Computed values

Within SCAN, Li<sub>2</sub>FeAlO<sub>4</sub> in No. 31 is found to have a largest spin moment on one atom of 4.035 μB.
Within HSE06, Nb<sub>Al</sub> in ZnAl<sub>2</sub>O<sub>4</sub> spinel in No. 227 (1-in-8 replacement) is found to have a calculated widest gap near the Fermi level of 3.455 eV, a calculated gap between filled and empty levels of 1.695 eV, a net spin moment of the cell of 2 μB and a largest spin moment on one atom of 1.489 μB.
Y<sub>3</sub>AuAl<sub>3</sub>Ge<sub>2</sub> in No. 189 was studied in PBEsol, where its calculated band gap equals 0.00 eV.
Within r2SCAN, ZrAu4 in I4/mmm (remark: doubtful: a reported test of magnetic order or of stability may not show what is said of it) is found to have a density of 15.83 g/cm³, a mean distance to the nearest neighbour of 2.876 Å and a mean distance from Zr to its 12 nearest neighbours of 3.018 Å.
the V<sub>5</sub>WRu<sub>4</sub>(101) surface in No. 123 (11.7 Å thin film) was studied in HSE06, where its work function equals 3.97 eV.
Within vdW-DF, the (010) surface of IrPdSi2 in Pmc21 (12.1 Å film) is found to have a density of states within about 0.2 eV of the Fermi level of 0.225 states/eV per atom.
the LaMnRuP<sub>2</sub>(100) surface in No. 119 (8.0 Å thin film) was studied in HSE06, where its magnetic moment equals 0.64 μB/atom.
Within PET-OMat-S (machine-learned potential), Cu substituting for Ti (site 2 of 2) in γ-Ti3O5 in C2/c (1 in 12) is found to have a substitution energy of 3.44 eV.
Within HSE06, the (101) surface of V5Se4 in I4/m (9.2 Å film) is found to have a calculated band gap of 0.00 eV.
Within PET-OMat-S (machine-learned potential), P<sub>Se</sub> (site 3 of 4) in Cd<sub>2</sub>HgSe<sub>2</sub>Te in No. 8 (1-in-12 replacement) is found to have a substitution energy of 1.37 eV.
LiMgRh8Zn2Ga4 in I4/mmm was studied in PBEsol, where its volume equals 13.2 Å³/atom.
Neutral Vac<sub>C</sub> (site 3 of 3) in TiTaNb<sub>2</sub>C<sub>3</sub> in No. 160 (supercell size: 28 atoms, reference: pure elements) was studied in PET-OMAD-S (machine-learned potential), where its formation energy equals 0.69 eV.
Neutral Vac<sub>Sc</sub> in ScTi<sub>2</sub>Ru<sub>3</sub> in No. 123 (54-atom simulation cell) was studied in PBEsol (remark: doubtful), where its density of states within about 0.4 eV of the Fermi level equals 0.469 states/eV per atom.
Within PBEsol, Y<sub>3</sub>Ge<sub>2</sub>Si<sub>2</sub> in No. 12 is found to have a density of states within about 0.2 eV of the Fermi level of 0.431 states/eV per atom, a shear modulus (Hill average) of 55.30 GPa, a Young's modulus (Hill average) of 137.6 GPa, a Poisson's ratio (Hill average) of 0.244, a longitudinal speed of sound in a polycrystal of 5.501 km/s and a transverse speed of sound in a polycrystal of 3.200 km/s.
Within r2SCAN, the ordered Ba<sub>0.5</sub>Ca<sub>0.5</sub>S(11-20) surface in No. 194 (6.2 Å thin film) is found to have an ionization potential of 3.93 eV.
Within PBEsol, Sc3HfCu2 in P4mm is found to have an elastic constant C13 of 68.53 GPa, an elastic constant C33 of 112.7 GPa, an elastic constant C44 of 48.33 GPa, a largest spin moment on one atom of 0.301 μB, a Poisson's ratio (Hill average) of 0.302 and a longitudinal speed of sound in a polycrystal of 4.586 km/s.